DFT results

rhombohedral BaW6Br3Cl11 [R3], temperature: 300; HSE06 hybrid DFT; phonon thermal conductivity along c at 300 K from Boltzmann transport calculations with the HSE06 hybrid functional: 0.27 W m⁻¹ K⁻¹
monoclinic Cs2SrGeO4 [P21/c], temperature: 300; HSE06 hybrid DFT; phonon thermal conductivity along c at 300 K from Boltzmann transport calculations with the HSE06 hybrid functional: 0.68 W m⁻¹ K⁻¹
LuCuO2 [R-3m], temperature: 300; HSE06 hybrid DFT; phonon thermal conductivity along c at 300 K from Boltzmann transport calculations with the HSE06 hybrid functional: 34.94 W m⁻¹ K⁻¹
orthorhombic K3InSb2 [Ibam], temperature: 300; HSE06 hybrid DFT; phonon thermal conductivity along c at 300 K from Boltzmann transport calculations with the HSE06 hybrid functional: 0.54 W m⁻¹ K⁻¹
hexagonal LiCuO2 [P63/m], temperature: 300; HSE06 hybrid DFT; phonon thermal conductivity along c at 300 K from Boltzmann transport calculations with the HSE06 hybrid functional: 71.87 W m⁻¹ K⁻¹
rhombohedral MgAl10O16 [R3m], temperature: 300, grain: 20; HSE06 hybrid DFT; phonon thermal conductivity along c at 300 K from Boltzmann transport calculations with the HSE06 hybrid functional: 24.74 W m⁻¹ K⁻¹
Ge3TeSe2 [P3m1], temperature: 300; HSE06 hybrid DFT; phonon thermal conductivity along c at 300 K from Boltzmann transport calculations with the HSE06 hybrid functional: 1.12 W m⁻¹ K⁻¹
YZr2Co2NiSb3 [P3m1], temperature: 300; HSE06 hybrid DFT; phonon thermal conductivity along c at 300 K from Boltzmann transport calculations with the HSE06 hybrid functional: 11.61 W m⁻¹ K⁻¹
trigonal Cu3CoRh2O6 [P-3m1], temperature: 300; HSE06 hybrid DFT; phonon thermal conductivity along c at 300 K from Boltzmann transport calculations with the HSE06 hybrid functional: 66.65 W m⁻¹ K⁻¹
monoclinic As2TeO8 [P21/c], temperature: 300; HSE06 hybrid DFT; phonon thermal conductivity along c at 300 K from Boltzmann transport calculations with the HSE06 hybrid functional: 13.96 W m⁻¹ K⁻¹
rhombohedral AlSiCN [R3m], temperature: 300, grain: 20; HSE06 hybrid DFT; phonon thermal conductivity along c at 300 K from Boltzmann transport calculations with the HSE06 hybrid functional: 227.42 W m⁻¹ K⁻¹
monoclinic CsCuPTeSe2 [P21/c], temperature: 300; HSE06 hybrid DFT; phonon thermal conductivity along c at 300 K from Boltzmann transport calculations with the HSE06 hybrid functional: 0.13 W m⁻¹ K⁻¹
monoclinic Al2SiO5 [C2/c], temperature: 300; HSE06 hybrid DFT; phonon thermal conductivity along c at 300 K from Boltzmann transport calculations with the HSE06 hybrid functional: 54.13 W m⁻¹ K⁻¹; vs lab value: Al2SiO5 (sillimanite, Pnma): thermal conductivity = 9.092 W/(m K) (298 K)
BaGa2SiS6 [P1], temperature: 300; HSE06 hybrid DFT; phonon thermal conductivity along c at 300 K from Boltzmann transport calculations with the HSE06 hybrid functional: 0.85 W m⁻¹ K⁻¹
tetragonal TiGeO4 [I-4m2], temperature: 300; HSE06 hybrid DFT; phonon thermal conductivity along c at 300 K from Boltzmann transport calculations with the HSE06 hybrid functional: 17.59 W m⁻¹ K⁻¹
tetragonal ZnBeS2 [I-42d], temperature: 300; HSE06 hybrid DFT; phonon thermal conductivity along c at 300 K from Boltzmann transport calculations with the HSE06 hybrid functional: 20.92 W m⁻¹ K⁻¹
cubic RbBaSnNbO6 [F-43m], temperature: 300; HSE06 hybrid DFT; phonon thermal conductivity along c at 300 K from Boltzmann transport calculations with the HSE06 hybrid functional: 8.50 W m⁻¹ K⁻¹
Li2BaGa2O2N2 [P42/m], temperature: 300; HSE06 hybrid DFT; phonon thermal conductivity along c at 300 K from Boltzmann transport calculations with the HSE06 hybrid functional: 8.96 W m⁻¹ K⁻¹
orthorhombic aluminum sulfide [Cmc21], temperature: 300; HSE06 hybrid DFT; phonon thermal conductivity along c at 300 K from Boltzmann transport calculations with the HSE06 hybrid functional: 13.23 W m⁻¹ K⁻¹
ZnO [F-43m], temperature: 300; HSE06 hybrid DFT; phonon thermal conductivity along c at 300 K from Boltzmann transport calculations with the HSE06 hybrid functional: 59.62 W m⁻¹ K⁻¹; vs lab value: ZnO (P63mc): thermal conductivity = 54 W/(m K) (single crystal, along c, 300 K)
orthorhombic GaHf2SbO8 [Immm], temperature: 300; HSE06 hybrid DFT; phonon thermal conductivity along c at 300 K from Boltzmann transport calculations with the HSE06 hybrid functional: 19.59 W m⁻¹ K⁻¹
tetragonal TiSnO4 [I-4m2], temperature: 300; HSE06 hybrid DFT; phonon thermal conductivity along c at 300 K from Boltzmann transport calculations with the HSE06 hybrid functional: 5.32 W m⁻¹ K⁻¹
cubic ZnCo2S4 [Fd-3m], temperature: 300; HSE06 hybrid DFT; phonon thermal conductivity along c at 300 K from Boltzmann transport calculations with the HSE06 hybrid functional: 30.64 W m⁻¹ K⁻¹
delafossite LaCuO2, temperature: 300; HSE06 hybrid DFT; phonon thermal conductivity along c at 300 K from Boltzmann transport calculations with the HSE06 hybrid functional: 25.46 W m⁻¹ K⁻¹